Calculated properties

CuGa3P2Se2 [No. 35] | HSE06 hybrid DFT | ΔE_f: -0.53 eV per atom
cesium zinc phosphate [No. 33] | r2SCAN meta-GGA | crystal density: 4.14 g/cm^3 | energy above the lowest-energy combination of other phases: -70 meV atom⁻¹ | cohesive energy: 4.73 eV per atom
HgSbAs [No. 160] | G0W0 from r²SCAN | G0W0 electron lifetime at 2 eV: 8.3 fs | inelastic mean free path of electrons at 2 eV from one-shot GW: 6.1 nm | inelastic mean free path of electrons at 5 eV from one-shot GW: 1.8 nm | hot-hole lifetime at 2 eV (G0W0): 12.4 fs | G0W0 hole inelastic mean free path at 2 eV: 7.8 nm
Ca2Pd2Bi [Fdd2] | r2SCAN meta-GGA | magnetic moment: 0.00 μ_B/atom
V5P2N (201) [No. 55] | r2SCAN meta-GGA | vacuum work function: 4.29 eV
Hg2ZnSe3 [No. 9] | r²SCAN+rVV10 | bulk modulus B_0: 58 GPa
spinel cadmium indate | Boltzmann equation in r²SCAN | Wigner coherence term as a fraction of the total lattice thermal conductivity at 300 K (r2SCAN, Boltzmann transport): 3.23 % | κ_L anisotropy (max/min) at 300 K from the r²SCAN phonon BTE: 1.00 | lattice thermal conductivity along the least conductive direction at 300 K (BTE, r2SCAN): 16.48 W m⁻¹ K⁻¹ | mean ratio of phonon line width to phonon frequency at 300 K (DFT-BTE, r2SCAN): 1.42 % | average lattice thermal conductivity at 300 K (r2SCAN): 16.48 W m⁻¹ K⁻¹
CuMgInTe3 [No. 8] | strained cells' stresses (r²SCAN) | longitudinal (P-wave) modulus fed into AMSET: 68 GPa